crystal	case	functional	remark	one third of the trace of the 115In hyperfine tensor A, atom with the most spin, charge state -1 [MHz]
Ga dangling bond (backed by two As and one O) with added SH near the interface of Al2O3 on cation-terminated In0.5Ga0.5As(001)	0.3 Å from interface 2 on the In0.5Ga0.5As side, bottom cation-terminated In0.5Ga0.5As(001) surface in contact with Al2O3	hybrid DFT (HSE06)	one site in one model; the passivant also bonds to other atoms; this method missed its lab check	6659.6